compound  symmetry  system  method  remark  result
zinc-blende GaAs  F-43m  O on As's site, net spin 1 μB at charge 0 and 0 μB at charge -1  r2SCAN  one charge is never the lowest (negative U); one vibration describes it poorly; from an extrapolated curve; such values missed their lab check  Huang-Rhys parameter for charge state 0, from the relaxed geometry of charge state -1 59
α-quartz SiO2  P3221  P on Si's site next to P on Si's site, net spin 1 μB at charge +1 and 0 μB at charge 0  HISS  one charge is never the lowest (negative U); one vibration describes it poorly; such values missed their lab check  Huang-Rhys parameter for charge state +1, from the relaxed geometry of charge state 0 58; effective phonon energy at charge +1, +1/0 configuration coordinate 34 meV; Huang-Rhys parameter for charge state 0, from the relaxed geometry of charge state +1 88; effective phonon energy at charge 0, +1/0 configuration coordinate 28 meV; PL FWHM (0 K, electron capture, initial charge +1) 0.80 eV; PL band width W(0 K) for hole capture by the 0 state 0.63 eV
baddeleyite (ZrO2)  -  Mg-on-Zr substitution, total magnetic moment 0 μB for q = 0 and 1 μB for q = -1  HISS  a lower electronic state was found; one charge is never the lowest (negative U); one vibration describes it poorly; from an extrapolated curve; such values missed their lab check  Huang-Rhys parameter for charge state -1, from the relaxed geometry of charge state 0 120
ordered Hf0.5Zr0.5O2  Pc  S-on-O substitution, on the O sublattice with 2 Hf and 2 Zr neighbours, average bond length 2.19 Å, total magnetization 0 μB for q = +4 and 1 μB for q = +3, in a metastable structure at q = +3  HISS  it has rearranged away from the named sites; one charge is never the lowest (negative U); one vibration describes it poorly; an unsure charge correction; such values missed their lab check  Huang-Rhys parameter for charge state +4, from the relaxed geometry of charge state +3 74; effective phonon energy at charge +4, +4/+3 configuration coordinate 42 meV; Huang-Rhys parameter for charge state +3, from the relaxed geometry of charge state +4 63; effective phonon energy at charge +3, +4/+3 configuration coordinate 32 meV
wurtzite GaN  -  F-on-N substitution adjacent to a Ge-on-Ga substitution, total magnetic moment 0 μB for q = +3 and 1 μB for q = +2  DD-r2SCAN  one charge is never the lowest (negative U); the pair isn't bound at some charges; one vibration describes it poorly; such values missed their lab check  Huang-Rhys parameter for charge state +3, from the relaxed geometry of charge state +2 39; effective phonon energy at charge +3, +3/+2 configuration coordinate 35 meV; effective phonon energy at charge +2, +3/+2 configuration coordinate 33 meV
wurtzite AlN  P63mc  interstitial Al, net spin 0 μB at charge +3 and 1 μB at charge +2, in a metastable form at charge +2  HISS  one charge is never the lowest (negative U); one vibration describes it poorly; such values missed their lab check  Huang-Rhys parameter for charge state +3, from the relaxed geometry of charge state +2 47; effective phonon energy at charge +3, +3/+2 configuration coordinate 37 meV; Huang-Rhys parameter for charge state +2, from the relaxed geometry of charge state +3 46; effective phonon energy at charge +2, +3/+2 configuration coordinate 32 meV; PL FWHM (0 K, electron capture, initial charge +3) 0.40 eV; PL band width W(0 K) for hole capture by the +2 state 0.48 eV
baddeleyite-type HfO2  -  Nb-on-Hf substitution adjacent to an interstitial H atom, net magnetization 1 μB (q = +1), 0 μB (q = 0), metastable geometry for q = +1  HISS  a lower electronic state was found; one vibration describes it poorly; such values missed their lab check  Huang-Rhys parameter for charge state +1, from the relaxed geometry of charge state 0 34; effective phonon energy at charge +1, +1/0 configuration coordinate 98 meV; Huang-Rhys parameter for charge state 0, from the relaxed geometry of charge state +1 27; effective phonon energy at charge 0, +1/0 configuration coordinate 84 meV